Computed values

interstitial S at the asymmetric 52.2° grain boundary (3 -4 0)/(2 -11 10) (Σ75) in fcc Cu, site ranked 45 of 62 from the most stable by a learned potential, 1.04 solute atoms per nm²
functional: PBEsol
remark: not checked against measurements; the solute changed the boundary's structure
E_seg relative to the most stable site in bulk Cu (negative if bound): -0.22 eV